First-principles data

r2SCAN run on FeTe (I4/m) finished: density = 6.807 g/cm³, mean distance to the nearest neighbour = 2.563 Å, lattice constant a = 9.441 Å, lattice constant c = 4.017 Å, mean distance from the Fe site to its 7 nearest neighbours = 2.653 Å [experimental value: FeTe (tetragonal, P4/nmm): density = 6.8 g/cm³ (298 K)]
HSE06+BSE run on lutetium tantalate (I4_1/amd) finished: reflectance at 589 nm = 11.09 %, refractive index at 589 nm = 1.998
SOGGA11 run on RuMoNb2 (Fm-3m) finished: volume = 16 Å³ per atom
mTASK run on W3S2Se2Te2 (P3m1), 0% unlike-species pairs, P3m1 ordering finished: computed band gap = 0.0 eV
WC run on RhHfP (Pnma), biaxially strained by +3% in the (001) plane (remark: doubtful) finished: density of states within about 0.4 eV of the Fermi level = 0.252 states/eV per atom
HSE06 run on CuAuPd6 (P4/mmm), +1.2% [001] uniaxial strain finished: computed band gap = 0.0 eV
PET-MAD-S 1.6 (machine-learned potential) run on MgRb2Br2Cl2 (I4/mmm) finished: volume = 31 Å³ per atom
r2SCAN run on NpNa5O6 (C2/m), biaxially strained by +2.25% in the (100) plane finished: lowest optical phonon at the zone centre (negative if imaginary) = 47.26 cm⁻¹, mean electronic relative permittivity = 3.171, long-wavelength refractive index (mean over directions) = 1.781